Simulation summary

one H2 molecule on free-standing graphene with a divacancy whose 4 rim atoms are replaced by O by RPBE-D3(0) on r2SCAN+rVV10 geometries (remark: r2SCAN+rVV10 missed its lab check on the few such cases measured; partly strain, at r2SCAN+rVV10's lattice constant) -> energy relative to the free gas (at the transition state for passing through) 2.18 eV, barrier to pass through the sheet from its physisorption well 2.26 eV
single NO molecule on a free-standing h-BN monolayer with a pore formed by removing one six-membered ring and passivating each of the 6 edge atoms with one H by HSE06-D3(BJ) on r2SCAN+rVV10 geometries (remark: r2SCAN+rVV10 missed its lab check on the few such cases measured; bonds of the sheet break open; the molecule pulls one of the sheet's atoms from its place; one such state, which may not be the lowest) -> energy relative to the free gas (dissociated and chemisorbed) -1.43 eV